Simulation summary

Task: estimate the vdW-DF-C09 result for Zr3MoN4 in P-6m2.
Answer: electronic DOS in a window of about ±0.4 eV centered on the Fermi energy 0.535 states/eV per atom

Q: What does PBEsol give for a (100)-oriented surface of TiTaSi₂ in Immm, orthorhombic (5.3 Å film)?
A: The average nearest-neighbor distance is 2.563 Å, the separation of the film's two opposite outermost atomic planes is 3.656 Å and the shortest interatomic distance d_min is 2.533 Å.

Task: estimate the LDA result for a neutral vacant silver site in AgPb in Pm-3m, cubic (32-atom cell).
Answer: electronic DOS in a window of about ±0.4 eV centered on the Fermi energy 0.398 states/eV per atom

Q: What does PBE give for a (10-10)-oriented surface of C14 Laves phase Be₂Cr (3.6 Å film) (remark: doubtful)?
A: The electronic DOS in a window of about ±0.2 eV centered on the Fermi energy is 0.672 states/eV per atom.

Task: estimate the PET-MAD-S 1.6 (machine-learned potential) result for LuYOsAg in F-43m, cubic (remark: without LO-TO splitting).
Answer: highest-frequency Γ mode without LO–TO splitting 167 cm^-1

Q: What does rSCAN give for cadmium indium sulfide in I-4, tetragonal?
A: The directionally averaged hole effective mass (harmonic mean) is 0.500 mₑ.
Measurements on CdIn2S4 (Fd-3m) find a hole mass of 0.3 m_e.

Q: What does PBEsol give for a (010)-oriented surface of ZrTiNbN₃ in Imm2, orthorhombic (6.6 Å film)?
A: The average nearest-neighbor distance is 2.108 Å, the separation of the film's two opposite outermost atomic planes is 4.596 Å and the shortest interatomic distance d_min is 2.007 Å.

Task: estimate the HSE06 result for the (010) surface of Ge2STe in Cm (6.0 Å film).
Answer: electron affinity (EA) 4.04 eV